Simulation summary

Compound; Symmetry; System; Method; Remark; Result
NbW2MoS8; P-6m2; -; PBEsol; doubtful; D(E) averaged from about 0.4 eV below to about 0.4 eV above E_F 0.186 states/eV per atom
Ru2Co3Au3; P4mm; -1% uniaxial strain along [100]; PBEsol; -; total magnetic moment per atom 0.9 μB/atom
IrPt; R-3m; -1.5% biaxial strain in the (10-10) plane; WC; -; "D(E) averaged from about 0.2 eV below to about 0.2 eV above E_F 1.258 states/eV per atom; mean Fermi speed 5.053 10⁵ m/s"
W3Ti2; C2/m; -; PBEsol; -; atomic volume 16 Å³/atom
tetragonal scheelite BiVO4; I41/a; started as C2/c; MACE-MPA-0 (machine-learned potential); -; energy per atom referenced to the I41/a structure 0.000 meV/atom
GeSiO4; Cmmm; +3% biaxial strain in the (001) plane; PET-OMat-S+D3(BJ) (machine-learned potential); -; "energy relative to the unstrained structure 18.02 meV/atom; average in-plane stress (tensile positive) 10.18 GPa"
Al4SbAs3; P-43m; +0.75% biaxial strain in the (001) plane; GFN1-xTB (tight binding); -; min. optical phonon freq. at Γ (imag. as negative) 13.19 1/cm
LiCuS; P63/mmc; +1% biaxial strain in the (0001) plane; r2SCAN; doubtful; total (electronic + ionic) dielectric constant 42
FeSi-type RuSi; P213; -; PBEsol; -; atomic volume 13 Å³/atom
NaLaSn2O6; P4/mmm; -; MACE-MPA-0 (machine-learned potential); -; "G_H 75.06 GPa; Young's modulus E in the Hill approximation 193.6 GPa; C11 280.2 GPa; C12 75.97 GPa; C13 99.45 GPa; C33 270.2 GPa"
Cd4SSeTe2; Pm; -; MACE-MPA-0 (machine-learned potential); without LO-TO splitting; highest optical phonon frequency at Γ 235 1/cm
BiSbS3; C2/m; on the lattice of BiSbSe3; rVV10; -; CBM effective mass 0.28 m_e
GdVO4; I41/amd; -1% biaxial strain in the (110) plane; PBE; -; "largest on-site spin moment 6.778 μ_B; energy relative to the unstrained structure 1.580 meV/atom; average in-plane stress (tensile positive) -1.681 GPa"
Sr2ZrGeO6; Fm-3m; at 5 GPa; PBEsol; doubtful; "length of lattice vector a 7.844 Å; average distance from the Zr site to its 6 nearest neighbors 2.044 Å"
TiCo6Ge4Si2; P-6m2; -; PET-OMat-S (machine-learned potential); -; "C44 94.11 GPa; Voigt-Reuss-Hill Poisson ratio ν_VRH 0.254; longitudinal wave speed c_L in a polycrystal 6.481 km s⁻¹; polycrystalline transverse sound velocity 3.721 km s⁻¹; Debye temperature (elastic) 529.5 K"
SnGe2S2O4; P1; -; PBEsol; -; calculated minimum direct energy gap 1.715 eV